C12F8N4S2 (C2/m, monoclinic), under 3 GPa pressure; HSE06+D3(BJ); computed bandgap energy 0.61 eV
Ta3PtS4Te4 (R3m); r²SCAN; computed bandgap energy 0.00 eV
cadmium metaborate (CdB2O4) (I4/m, tetragonal); GGA-PBEsol; bulk modulus B0 51 GPa
C3Se8 (P-1, triclinic), under 1.5 GPa pressure; rev-vdW-DF2; V/N 21.4 Å³/atom
ScLiNaSbS4 (P2/m, monoclinic); PET-OMAD-S (machine-learned potential); E_form -1.25 eV/atom
Ni9AlSn2 (I4/mmm), I4/mmm order with 67% unlike pairs; GGA-PBEsol; V/N 11.9 Å³/atom
Fe3TlGe2 (P6/mmm); GGA-PBEsol (remark: not the ground state); E_form -0.03 eV/atom
H8TiN2F6 (P-3m1, trigonal); vdW-DF2; computed smallest direct gap 4.537 eV